DFT results

PBEsol+D3(BJ) predicts that Br1 Cl3 Sn1 (space group Pmn2$_1$, #31) (at p = 2 GPa) has an electron effective mass of 0.62 m0.
LDA predicts that S1 Se2 Te3 Zn6 (space group Pm, #6) has an electron effective mass of 0.09 m0.
LDA gives SiO2 (space group P21/c) an electron effective mass of 0.51 m0. When SiO2 (amorphous) is measured, the electron mass is 0.5 m_e (film, tunnelling effective mass, thermally grown thin oxide, Fowler-Nordheim tunnelling).
vdW-DF-cx gives ordered Mg$_{0.5}$Cd$_{0.25}$Zn$_{0.25}$O (space group P3m1, #156) (remark: doubtful: the differences between the cells may be largely numerical noise or rounding) an electron effective mass of 0.23 m0.
PBEsol predicts that Bi1 O6 Pb2 Sc1 (space group Fm$\bar{3}$m, #225) has an electron effective mass of 0.43 m0.
LDA predicts that Be2Zn2STe3 (space group Pmm2) has an electron effective mass of 0.18 m0.
SCAN+rVV10 predicts that Ba1 Bi1 Na1 O6 Ti1 (space group F$\bar{4}$3m, #216) has an electron effective mass of 0.35 m0.
r2SCAN gives Mg7 S5 Se2 (space group R$\bar{3}$m, #166) (biaxially strained by -2.4% in the (0001) plane) an electron effective mass of 0.34 m0.